ZnBe8(SeO5)(SeO4)8 (P1) by derived from HSE06, and from the study of self-trapping (r2SCAN, with the carrier's self-interaction removed), with any spin-orbit correction → calculated band gap, with any spin-orbit shift, less the depth of the self-trapped hole's level 1.84 eV